Simulation summary

Task: estimate the PBEsol on HSE06 geometries result for N on O's site next to N on O's site in monoclinic HfO2 (space group P21/c) (charge -1, spin 1/2, on the O site with 4 Hf at a mean 2.20 Å and the O site with 4 Hf at a mean 2.20 Å, about Ci symmetry, nucleus: Hf with 6 O at 2.06 to 2.27 Å and 1 N at 2.23 Å, 2.23 Å from the atom with the most spin, mean of 2 alike) (remark: this charge is never the stable one).
Answer: net spin within the atom's Voronoi cell 0.012 electrons

Q: What does PBEsol on HSE06 geometries give for the F_i–Sn_Si complex in diamond cubic Si (charge 0, spin 1/2, about Cs symmetry, nucleus: Si with 4 Si at 2.33 to 2.37 Å, 3.22 Å from the atom with the most spin, mean of 2 alike) (remark: this charge is never the stable one; probably depends on the cell's size)?
A: The net spin within the atom's Voronoi cell is 0.018 electrons.

Q: What does hybrid DFT (HSE06) give for Cr_Si in 4H-SiC (4H polytype, charge +1, spin 1/2, on the hexagonal site of Si, about C1 symmetry, nucleus: Si with 4 C at 1.87 to 1.91 Å, 3.1 Å from the atom with the most spin, the lower in isotropic coupling's size of 2 such)?
A: The net spin within the atom's Voronoi cell is 0.004 electrons, the s-orbital spin population in the atom's PAW sphere is 0.001 electrons, the site-projected net spin of p character (PAW sphere) is 0.003 electrons and the Nd↑ − Nd↓ in the atom's PAW sphere is -0.001 electrons.